| compound | space group | case | functional | theoretical Eg (direct) [eV] |
|---|---|---|---|---|
| orthorhombic AlB2P2As | Imm2 | +1% biaxial strain parallel to (100), zero out-of-plane strain | LC-ωPBE | 6.051 |